First-principles data

1. MgZnSe (Mg fraction 0.756) in #216, disordered solid solution: r2SCAN+rVV10 mixing energy 10.0 meV/atom, interaction parameter 0.108 eV per shared site, density 3.74 g/cm³, volume above Vegard's law 0.0 %
2. CaYCuTeSe2 in Cmcm, Mg on Y's site, in the growth that favours it most: r2SCAN+rVV10 with HSE06 band edges formation energy with Fermi level at valence band top (charge 0) 1.16 eV, formation energy with Fermi level at valence band top (charge -1) 1.19 eV